Computed values

Task: estimate the rev-vdW-DF2 + harmonic transition-state theory result for F migration toward the interior of molybdenum at its stepped (321) surface (F overlayer of areal density 10.8 nm⁻² (6 atoms per cell), most weakly held atom penetrating from its optimal site no more than 2.15 Å beneath the surface to its optimal site 2.15 to 4.3 Å beneath it, remainder left adsorbed) (remark: not checked against measurements).
Answer: lg(k/s⁻¹) at 200 °C 4.4, lg(k/s⁻¹) at 300 °C 5.9 and lg(k/s⁻¹) at 400 °C 6.9

Task: estimate the HSE06-D3(BJ)//r2SCAN+rVV10 result for the reaction O-H* + O-SiH3* → (O)2SiH2* + H2 (later ligand exchange; following O-H* + SiH3(NiPr2) → O-SiH3* + HNiPr2; the grafted Si is bonded to one O of the surface) on Si(100)-(2×1), with one OH and one H on each dimer, and every OH on the same side of the row (1.18 nm² cell) (remark: not checked against measurements; may be largely strain).
Answer: energy of the separated products relative to the initial state -0.48 eV, energy change to the adsorbed products, before desorption -0.54 eV and energy of desorption of the volatile reaction product 0.06 eV

Task: estimate the DFT (r2SCAN) result for an O atom (bonded to 2 Ga and 1 Zn; 1.90 Å from the defect) at interstitial H (charge -1; as a hydroxyl; nearest metals Ga at 2.3 Å, Ga at 2.3 Å, Zn at 3.0 Å, Ga at 3.0 Å and Ga at 3.1 Å) in amorphous Ga-Zn-O with Ga:Zn = 5:1 (remark: not checked against measurements; a learned potential made the glass; the structure isn't a minimum in HSE06; metals trap two of the electrons; without the cell's charged background, about 0.2 eV higher per unit of positive charge; with the core hole its sign may differ).
Answer: initial-state O 1s binding energy relative to the average for oxygen in the defect-free film -0.72 eV and ΔE_B(O 1s, initial state) with respect to the same site in the defect-free cell -0.30 eV

Q: What does r2SCAN+rVV10 give for a shorted capacitor of tetragonal (P4mm) BaTiO3 (001) on SrO-ended SrRuO3(001) and under Ir(001) (17 cation planes thick, ending in TiO2, cubic perovskite SrRuO3 and fcc Ir strained to fit the film, abrupt single-domain model, polarized away from the top interface, reached by spontaneous reversal from the opposite polarity, at the interface that the polarization points away from) (remark: not checked against measurements)?
A: The surface density of contacts between the film's O and the electrode's Ir is 12.7 per nm², the shortest contact distance between film O and electrode Ir atoms is 2.04 Å, the avg. contact length, film O to electrode Ir is 2.05 Å, the surface density of contacts between the film's Ti and the electrode's Ir is 25.4 per nm², the shortest contact distance between film Ti and electrode Ir atoms is 2.87 Å and the avg. contact length, film Ti to electrode Ir is 2.87 Å.

Q: What does DFT (PBEsol) give for the band of the Si-O stretch of OH bonded to Si (the lower in wavenumber of 2 such; one mode per cell) at the reacting site after the step O-H* + SiMe2(NMe2)2 → O-SiMe(NMe2)2* + CH4 on α-cristobalite SiO2(101) surface with 4.9 single silanol groups per nm² (1.6 nm² surface cell) (remark: not checked against measurements; the product may have lower forms; rough, from few k-points)?
A: The in-plane IR intensity per cell (x + y) is 64 km/mol.

Task: estimate the LAK on r2SCAN geometries result for an In atom (bonded to 5 O; 3.82 Å from the defect) at an O vacancy holding one H (charge -1; as H on metal; the missing O was bonded to 3 In; nearest metals In at 2.0 Å, In at 2.1 Å, In at 2.3 Å, In at 3.1 Å and In at 3.3 Å) in a-In–Ga–Zn–O with cation ratio In:Ga:Zn = 4:1:1 (remark: such values missed their lab check, which had only other elements; a learned potential made the glass; metals trap two of the electrons, and in HSE06 such forms are almost never as stable as charge +1; includes a lasting rearrangement of the glass).
Answer: quadrupole coupling constant C_Q of ¹¹⁵In 335 MHz

Task: estimate the PBEsol (partly with r2SCAN force constants) + T-matrix and Boltzmann transport result for substitutional potassium on the gallium site (K_Ga) in β-Ga2O3 (C2/m) (q = -2 defects on Ga(oct) sites at 1E20/cm³, excl. free-carrier scattering) (remark: the same calculation in r2SCAN missed its lab check on dopants that give free carriers; the longest shear waves are probably too slow).
Answer: ⟨τ_ph-def⁻¹⟩ at 1 THz (mass difference only) 0.017 ns⁻¹

Task: estimate the PBEsol on r2SCAN geometries result for dissolved Si in AlSc (Pm-3m) (chemical potentials bounded by the elemental phases or spontaneous vacancy formation, competing compounds not considered) (remark: the same calculation in r2SCAN missed its lab check; may not be converged with the cell's size; this route is in doubt).
Answer: Sc-rich equilibrium activation enthalpy of diffusion via V_Sc, with its most stable site as the zero of energy 4.47 eV and Q (V_Sc mechanism, equilibrium, Al-rich, from the most stable site) 1.67 eV